First-principles data

lithium orthothioborate in Pnma, Be substitutional on B, 1 in every 4 substituted by GGA-PBEsol (remark: doubtful) -> net spin moment of the cell 0.197 μB, largest spin moment on one atom 0.035 μB
NiO in R-3m, N substituting for O, 1 in 14 by PW91 -> net spin moment of the cell 0.978 μB, largest spin moment on one atom 1.318 μB
GeAsSe, In substituting for Ge (site 2 of 2) in a sheet, 1 in 8 by GGA-PBEsol (remark: doubtful) -> net spin moment of the cell 1 μB
Mg2Cd2Se3Te in P3m1, neutral Cd vacancy (next to 4 Se), 32-atom cell by DFT-LDA (remark: doubtful) -> net spin moment of the cell 0.341 μB, largest spin moment on one atom 0.045 μB
WMo$_3$S$_8$ in Pmm2, Re substitutional on Mo (site 3 of 3), 1 in every 6 substituted by GGA-PBE (remark: doubtful) -> net spin moment of the cell 0.000 μB, largest spin moment on one atom 0.000 μB
β-TaNO, Mo substitutional on Ta, 1 in every 8 substituted by r2SCAN+rVV10 -> net spin moment of the cell 1 μB, largest spin moment on one atom 0.778 μB
AlIn$_3$S$_6$ in R3, Sn substitutional on Al, 1 in every 4 substituted by GGA-PBEsol (remark: doubtful: the moment doesn't fit the electron count, so bands are partly filled on this k-mesh) -> net spin moment of the cell 0.777 μB, largest spin moment on one atom 0.120 μB
InGaAlP$_3$ in P3m1, neutral vacant Ga site (site 1 of 2), 36 atoms per supercell by PBE+D3 (remark: doubtful: the moment doesn't fit the electron count, so bands are partly filled on this k-mesh) -> net spin moment of the cell 1.245 μB, largest spin moment on one atom 0.379 μB
manganese selenide in R$\bar{3}$m, P substitutional on Se, 1 in every 14 substituted by rSCAN (remark: doubtful) -> net spin moment of the cell 0.001 μB, largest spin moment on one atom 4.249 μB
gamma-HMnO$_2$ in P2$_1$/c, F substitutional on O (3-fold site), 1 in every 16 substituted by GGA-PBEsol (remark: doubtful: the moment doesn't fit the electron count, so bands are partly filled on this k-mesh) -> net spin moment of the cell 0.653 μB, largest spin moment on one atom 3.468 μB
MgZnO2 in R-3m, neutral Mg vacancy, 64-atom cell by PBEsol+D3(BJ) (remark: doubtful: the moment doesn't fit the electron count, so bands are partly filled on this k-mesh) -> net spin moment of the cell 1.5 μB, largest spin moment on one atom 0.107 μB
titanium dioxide-II, Ga substitutional on Ti, dopant: Ga, 12.5% by GGA-PBE -> net spin moment of the cell 0.974 μB, largest spin moment on one atom 0.180 μB
CaMg3H8 in Immm, neutral H vacancy (next to 1 Ca, 1 H and 2 Mg), 24-atom cell by r²SCAN -> net spin moment of the cell 0.999 μB, largest spin moment on one atom 0.068 μB
SnGeSiN$_4$ in Imma, Al substitutional on Ge, 1 in every 4 substituted by GGA-PBE (remark: doubtful: the moment doesn't fit the electron count, so bands are partly filled on this k-mesh) -> net spin moment of the cell 0.783 μB, largest spin moment on one atom 0.067 μB
InAlAsSb in R3m, neutral vacant Sb site, (0001) biaxial strain ε = -1.2% (indexed on the ordered crystal's axes), 28 atoms per cell by PW91 (remark: doubtful: the moment doesn't fit the electron count, so bands are partly filled on this k-mesh) -> net spin moment of the cell 0.556 μB, largest spin moment on one atom 0.037 μB
MgZn$_5$O$_6$ in Cm, N substitutional on O (site 5 of 6), dopant: N, 16.7% by PBE+D3 (remark: doubtful) -> net spin moment of the cell 0.101 μB, largest spin moment on one atom 0.064 μB
t-hafnium oxide, La substitutional on Hf, +0.75% biaxial strain in the (001) plane, 1/8 doping by r2SCAN+rVV10 -> net spin moment of the cell 1 μB, largest spin moment on one atom 0.109 μB
Al$_2$CS in R3m, N substitutional on C, -2% biaxial strain in the (0001) plane (indexed on the ordered cell), 1 in 7 by HSEsol (remark: doubtful) -> net spin moment of the cell 0.000 μB, largest spin moment on one atom 0.000 μB
SnSSe in P3m1, P substitutional on Se (site 1 of 5), dopant: P, 6.67% by DFT-LDA (remark: doubtful: it relaxed to a cell whose proportions differ from the given one's by over 8%) -> net spin moment of the cell 0.000 μB, largest spin moment on one atom 0.000 μB
K2Sb2Al2O7 in P-3m1, Pb substituting for Sb, 1 in 4 by r2SCAN+rVV10 -> net spin moment of the cell 1 μB, largest spin moment on one atom 0.164 μB
Rb2BrI in P4/mmm, Se substituting for I, 1 in 8 by GGA-PBE -> net spin moment of the cell 1.002 μB, largest spin moment on one atom 0.484 μB
wurtzite InN in P63mc, C substituting for N, 1 in 18 by PBE+D4 (remark: doubtful) -> net spin moment of the cell 0.000 μB, largest spin moment on one atom 0.000 μB
lanthanum oxyselenide in P$\bar{3}$m1, neutral vacant La site, 30 atoms per supercell by DFT-LDA (remark: doubtful) -> net spin moment of the cell 0.470 μB, largest spin moment on one atom 0.051 μB
cubic aluminum phosphide, neutral vacant P site, 54 atoms per supercell by PBE+D3(BJ) (remark: doubtful) -> net spin moment of the cell 0.934 μB
PbSi$_5$C$_6$ in P3m1, neutral vacant C site (site 1 of 6), 36 atoms per supercell by GGA-PBE (remark: doubtful: the moment doesn't fit the electron count, so bands are partly filled on this k-mesh) -> net spin moment of the cell 0.560 μB, largest spin moment on one atom 0.072 μB
MgCdZnO$_3$ in P2$_1$/m, Cu substitutional on Cd, 1 in every 4 substituted by r²SCAN -> net spin moment of the cell 1 μB, largest spin moment on one atom 0.615 μB
Co$_3$GaSnS$_2$ in R$\bar{3}$m, Pb substitutional on Ga, 1 in every 4 substituted by GGA-PBE -> net spin moment of the cell 1 μB, largest spin moment on one atom 0.110 μB
pyrite-type magnesium peroxide, neutral vacant Mg site, 24 atoms per supercell by GGA-PBEsol -> net spin moment of the cell 2 μB, largest spin moment on one atom 0.172 μB
NaLaTi2O6 in I-42m, Nb substituting for Ti, 12.5% Nb by GGA-PBEsol (remark: doubtful) -> net spin moment of the cell 0.320 μB, largest spin moment on one atom 0.044 μB
chalcopyrite-type zinc germanium phosphide, neutral vacant P site, 32 atoms per supercell by GGA-PBE (remark: doubtful: the moment doesn't fit the electron count, so bands are partly filled on this k-mesh) -> net spin moment of the cell 0.562 μB, largest spin moment on one atom 0.039 μB
MnZrO$_3$ in R3c, Bi substitutional on Mn, 1 in every 8 substituted by GGA-PBE (remark: doubtful: the moment doesn't fit the electron count, so bands are partly filled on this k-mesh) -> net spin moment of the cell 4.39 μB, largest spin moment on one atom 3.962 μB
wurtzite copper(I) iodide, Cd substitutional on Cu, 1 in every 18 substituted by GGA-PBEsol (remark: doubtful: the moment doesn't fit the electron count, so bands are partly filled on this k-mesh) -> net spin moment of the cell 0.745 μB, largest spin moment on one atom 0.195 μB